r2SCAN-D4//ωB97X-D3(BJ) run on gas-phase silylation Rh(Me-amd)(CO)2 + SiH4 → Rh(SiH3)(CO)2 + HMe-amd, HMe-amd: N,N'-dimethylacetamidine, Me-amd: N,N'-dimethylacetamidinate (remark: not checked against measurements; DFT didn't confirm the whole path; the saddle lies below the separated products; part of the path wasn't followed, so the barrier may be higher) finished: enthalpy of activation at 298 K measured from the separated reactants along the singlet path = 47.6 kJ mol⁻¹